{"formula": "orthorhombic perovskite BaPbO₃", "case": "C2/m starting geometry", "xc": "PBE", "energy relative to the Imma structure [meV/atom]": 0.00}
{"formula": "SrSnO₃", "sg": "Cmcm", "xc": "rigid-ion Morse (force field)", "energy relative to the Imma structure [meV/atom]": 115.9}
{"formula": "LaAlO3", "sg": "I4/mcm", "xc": "r2SCAN", "remark": "doubtful: it includes the strain energy of another functional's geometry", "energy relative to the Imma structure [meV/atom]": -0.02}
{"formula": "PbHfO₃", "sg": "I4/mcm", "xc": "SevenNet-l3i5 (machine-learned potential)", "energy relative to the Imma structure [meV/atom]": 4.32}